Q: What does HISS give for monoclinic CoAgTe4 (P2/m)?
A: The atomic volume is 25.8 Å3/atom.

Q: What does r²SCAN give for rhombohedral vanadium diboride (R-3m) (uniaxial strain ε = +1.6% along [0001])?
A: The electronic DOS in a window of about ±0.2 eV centered on the Fermi energy is 0.191 states/eV per atom, the strain energy is 3.696 meV atom⁻¹ and the σ_uniaxial (tensile > 0) is 8.549 GPa.